Compound  System  Method  Remark  E$_{vac}$ − E$_{VBM}$ [eV]
AsPSi$_{2}$  2D sheet  PBE+D3(BJ)  doubtful  5.63